Computed values

* amorphous Al2O3 film surface with an areal OH density of 7.2/nm², Mo(CO)6 adsorbed on a full inhibitor layer of methanethiol (bound by MeSH + OH* → CH3S* + H2O; 4.5 per nm²), less one molecule per cell,, 1.11 nm² cell: transition-state theory on r2SCAN+rVV10 (remark: not checked against measurements; one patch of a glass that a learned potential made; the slab has a lower form; with estimated vibrations) E_a(molecular desorption, 250 °C) in the Arrhenius rate law 0.60 eV, log10 of the desorption prefactor of the molecularly adsorbed species in s⁻¹ at 250 °C 16.4, log10 of the molecular desorption rate constant in s⁻¹ at 150 °C 9.3, log10 of the molecular desorption rate constant in s⁻¹ at 250 °C 10.6, log10 of the molecular desorption rate constant in s⁻¹ at 350 °C 11.6
* monoclinic ZrO2(-111), hydroxylated (4.5 bridging OH per nm²), full inhibitor layer of bis(dimethylamino)dimethylsilane (bound by SiMe2(NMe2)2 + H* → SiC4H12N* + C2H7N), 1.33 nm² cell, 2.3 molecules per nm²: HSE06-D3(BJ)//r2SCAN+rVV10 (remark: r2SCAN+rVV10 missed its lab check on layers' densities and losses) mean reaction energy per molecule -1.82 eV, ΔE_r of re-attaching the weakest-held molecule -1.66 eV
* the reaction Mo(CH2CHCH2)Cp(CO)2* → MoCp(CO)2* + CH2CHCH2* on Mo(110) precovered with 4.6 H per nm², 1.75 nm² cell: optB88-vdW//rev-vdW-DF2 (remark: the same calculation in rev-vdW-DF2 missed its lab check on clean surfaces' barriers; a bond is so stretched that an adsorbate may be little more than its pieces; an adsorbed state may be short-lived; only an estimate, as no saddle converged) activation barrier relative to the adsorbed reactant 0.09 eV
* electron-impact dissociative attachment of NiOF gas forming NiF and O⁻: CCSD(T)//ωB97X-D3(BJ) (remark: not checked against measurements; some of this molecule's thresholds have a large triples correction) 0 K thermochemical threshold energy 2.77 eV
* zinc in place of an tantalum atom in amorphous Ta50Si20N30, mean over sites: RPBE on r2SCAN geometries (remark: not checked against measurements; a learned potential made the glass; only 2 sites gave a value; sites were chosen for an easy hop of the host's atom) migration barrier into a neighboring Ta vacancy 0.58 eV, relative activation energy for vacancy hopping vs Ta (barrier difference less binding) -1.44 eV
* NH2- and NH-covered beta-phase Si3N4(0001) (6.0 and 6.0 per nm², respectively), surface N atom (bonded to 2 H and Si, and to Ti of the adsorbate; donating an H bond to N; 0.1 Å above the adsorbate-free surface's top heavy atom) beside intact adsorbed Ti(OiPr)4, coverage 0.67 per nm²: r2SCAN on r2SCAN+rVV10 geometries Bader charge on N in the ground state -1.62 e, Bader charge on core-ionised N, counting the hole's positive charge -1.45 e
* gas-phase reaction C6H6 → cyclo[CCHCHCHCHCH] + H: a collision-limit estimate on PBE0-D3(BJ) with Lindemann falloff (remark: not checked against measurements) log10 of the upper-bound rate coefficient in s⁻¹ (300 °C, 100 Pa N2 buffer gas) -23.9
* wurtzite AlN co-doped with Ca (12.5% of cation sites) and Si (12.5% of cation sites), stress-free, one quasi-random Al36Ca6Si6N48 cell, uniform polarization reversal through the layered hexagonal structure: DFT (PBEsol) (remark: the same calculation in r2SCAN+rVV10 missed its lab check; real films switch at far lower fields) ideal coercive field from the steepest point of the switching energy profile, forward 30.1 MV/cm, theoretical intrinsic coercivity from the steepest slope of the polarization-reversal path, backward 28.9 MV/cm
* BN (F-43m), O on N's site, charge 0, spin 1/2, about Td symmetry, nucleus: N with 4 B at 1.56 to 1.57 Å, 2.98 Å from the atom with the most spin, mean of 6 alike: hybrid DFT (HSE06) (remark: this charge is never the stable one; may not be the lowest state of this charge; not fully relaxed; the cell is far too small for this state) ¹⁴N principal hyperfine coupling constant (smallest in magnitude) 14.6 MHz, intermediate-magnitude principal value of the ¹⁴N hyperfine tensor 14.6 MHz, ¹⁴N HFC tensor principal value of greatest magnitude 14.6 MHz, core-polarization correction to the ¹⁴N Fermi-contact hyperfine coupling 0.38 MHz
* the reaction TaBr* → Ta* + Br* on N-terminated ε-TaN(10-11): optB88-vdW//rev-vdW-DF2 (remark: this method puts whole depositions too far uphill) reaction energy for separately adsorbed reactants and products 0.40 eV
* Ta on Hf's site in free-standing monolayer 1T-HfSe2: rev-vdW-DF2 (remark: a lower bound, as the guest's own compounds aren't counted; not checked against measurements) E_form of the neutral defect, Hf-rich, Ta reference: bcc bulk 2.11 eV, E_form of the neutral defect, Se-rich, Ta reference: bcc bulk -1.71 eV
* In-doped rocksalt Al0.67Sc0.33N with 2.08% of the cation sites substituted, stress-free, one quasi-random Al31Sc16InN48 cell: HSE06 on r2SCAN+rVV10 geometries (remark: this method missed its lab check) calculated energy gap (counting any defect levels) 2.63 eV
* tetragonal PbZr0.5Ti0.5O3(001) thin film (space group P4mm) with platinum (001) top and bottom electrodes shorted together, 17 cation planes thick, ending in PbO, ordered alloy, fcc Pt strained to fit the film, abrupt single-domain model, planes counted from the interface that the polarization points away from: r2SCAN+rVV10 (remark: not checked against measurements) PDOS of cation plane 7 at the Fermi level 2e-05 per eV per cation, PDOS of cation plane 8 at the Fermi level 2.5e-06 per eV per cation, PDOS of cation plane 9 at the Fermi level 1.4e-06 per eV per cation, PDOS of cation plane 10 at the Fermi level 1.6e-06 per eV per cation, PDOS of cation plane 11 at the Fermi level 3.4e-06 per eV per cation, PDOS of cation plane 12 at the Fermi level 2.9e-05 per eV per cation
* hydroxylated (101) surface of α-cristobalite SiO2, 4.9 OH nm⁻², all single silanols, reaction O-Mo(NtBu)2(NMe2)* + H2O → O-Mo(NtBu)(NHtBu)(NMe2)(OH)* (addition across a double bond; following O-H* + Mo(NtBu)2(NMe2)2 → O-Mo(NtBu)2(NMe2)* + HNMe2; the grafted Mo is bonded to one O of the surface), 1.63 nm² cell: RPBE//r2SCAN+rVV10 (remark: not checked against measurements) activation energy with respect to the adsorbed reactant 1.44 eV, E_TS relative to separated reactants 1.57 eV, backward reaction barrier 0.46 eV, maximum uphill energy along the reaction pathway, from any state to any later one 1.57 eV
* monoclinic hafnia (P21/c, no. 14), cobalt atom occupying a hafnium lattice site (Co_Hf), net spin 3 μB at charge +2 and 2 μB at charge +1, in a metastable form at charge +2: DFT (r2SCAN) (remark: the same atoms are lower as another defect; the spin is unsure; one charge would lose its carrier to a band; the host also self-traps holes; from an extrapolated curve; such barriers missed their lab check, and real ones can be far lower) E_b,p (classical, CC diagram, q = +1 before capture) 0.26 eV, Marcus hole-capture barrier, q = +1 0.25 eV
* (33-68)/(33-68) symmetric tilt interface with common [1-100] axis between two grains of hcp Ru: DFT (PBEsol) (remark: the same calculation in r2SCAN missed its lab check) interfacial energy of the grain boundary 2.188 J m-2